Calculated properties

| formula | space group | case | theory | theoretical band gap [eV] |
|---|---|---|---|---|
| Pd7 Pt2(11-20) | No. 162 | slab thickness = 4.8 Å | HSE | 0.00 |
| Al2 Ga2 Mn3 | - | (100)-oriented slab, slab thickness of about 8 Å, indexed in the ordered cell, Al atoms nearest the surface replaced with Sn | HSE | 0.00 |
| CrRu5Al4 | P4/mmm | - | r²SCAN | 0.00 |
| Au4 In1 Mg1 Sc2 | No. 166 | - | GGA-PBEsol | 0.00 |
| Ba4Zn2PNAs2 | Pm | - | r2SCANh | 1.22 |
| Be2 Mg1 S3(010) | No. 9 | slab thickness = 5.5 Å | GW (G0W0 from PBEsol) | 5.03 |
| CsRbV2N4 | F-43m | - | BEEF-vdW | 0.55 |
| Al1 F4 Na1(110) | No. 63 | slab thickness = 7.1 Å | r²SCAN | 7.29 |
| Cl1 Cu1 I1 O2 Sr2(100) | No. 107 | slab thickness = 9.9 Å | HISS | 0.00 |
| Ge6 Ta1 V2(001) | No. 21 | slab thickness = 6.6 Å | r²SCAN | 0.00 |
| Cd1 K2 P2 Rb2(11-20) | No. 166 | slab thickness = 11.6 Å | HSE | 1.00 |
| CuAgCdGeS2Se2 | C2 | - | HSE | 1.18 |